DFT results

Within PBE+D3(BJ), Pt4SSe4Te3 (space group P3m1) (-0.75% biaxial strain in the (0001) plane) is found to have a calculated band gap of 0.0 eV.

GaAlO3 (space group Cm) (+2% biaxial strain in the (001) plane, other dimensions held) was studied in DFT (PBEsol), where its mean distance to the nearest neighbour equals 1.844 Å, its shortest distance from Ga to its first shell of neighbours equals 1.832 Å and its longest distance from Ga to its first shell of neighbours equals 2.118 Å.

Within SevenNet-l3i5 (machine-learned potential), Ca3ZnO4 (space group P4/mmm) is found to have a volume of 13 Å³/atom.

Within DFT (PBE), CdZnSn2O6 (space group R3) is found to have a formation energy of -1.5 eV/atom.

Zn2Cl3Br (space group P3m1) was studied in PBE+D3(BJ), where its hole mass (harmonic mean over directions) equals 0.813 m_e, its shear modulus (Hill average) equals 11.30 GPa, its Young's modulus (Hill average) equals 29.30 GPa, its elastic constant C11 equals 71.15 GPa and its elastic constant C12 equals 30.97 GPa.

When SrSe (Fm-3m) is measured, the band gap is 3.81 eV (NaCl type, single crystal, 2 K, indirect, X conduction band to Γ valence band). rock-salt SrSe (space group Fm-3m) was studied in mBJ, where its calculated band gap equals 3.2 eV.

Within DFT (PBEsol), Zn3PBi (space group Pmm2) (+2.4% biaxial strain in the (001) plane, other dimensions held) is found to have a density of states within about 0.2 eV of the Fermi level of 0.249 states/eV per atom and a mean in-plane stress, positive in tension of 2.536 GPa.

Within DFT (PBEsol), GeSi7 (space group I-42m) is found to have a lattice constant a of 5.461 Å, a lattice constant c of 10.92 Å, a density of 2.745 g/cm³ and a mean distance to the nearest neighbour of 2.358 Å.